Q: What does DFT-r2SCAN give for MgMnAu5Zn3 in R3m (remark: the magnetic order is undecided)?
A: The site magnetic moment (max.) is 4.37 μB, the saturation magnetization is 0.00 T, the modulus of the electron spin polarization P(E_F) is 0.0 % and the energy by which FM order is favored over the best competing order is -4 meV per magnetic atom.